First-principles data

delafossite CuAlO2 (R-3m, #166), [0001] axis strained uniaxially by -1% / DFT-LDA / calculated band gap: 2.27 eV
B2 CoFe (Pm-3m) / PBEsol+SOC / density of states within about 0.2 eV of the Fermi level: 0.822 states/eV per atom / largest spin moment on one atom: 2.714 μB / largest orbital moment on one atom, in size: 0.066 μB [expt.: ordered moment 2.9 μB (for Fe, ordered alloy, neutron diffraction and magnetometer)]
Ga4Al2N5As (Cm, #8) / PET-OMAD-S (machine-learned potential) / energy of formation: -0.60 eV per atom
Ba2UCrO6 (Fm-3m, #225) / DFT (PBEsol) / density: 7.844 g/cm³ / mean distance to the nearest neighbour: 2.184 Å / lattice constant a: 8.240 Å / mean distance from the Cr site to its 4 nearest neighbours: 1.982 Å [expt.: a = 8.297 Å (cubic ordered perovskite)]
In5AlN4P2 (P3m1), +1% uniaxial strain along [11-20] / r2SCAN meta-GGA / calculated band gap: 0.00 eV
ScAgGe2 (P4/nmm, #129) / DFT (PBEsol) / lowest optical phonon at the zone centre (negative if imaginary): 66.92 cm⁻¹
Lu2ScAlO6 (C2/m) / r2SCAN+D3(BJ)-ATM / hole mass (harmonic mean over directions): 1.296 m_e
Ga6AsP5 (C222), +0.8% uniaxial strain along [010] / PET-OMat-S (machine-learned potential) / volume: 21.4 Å³ per atom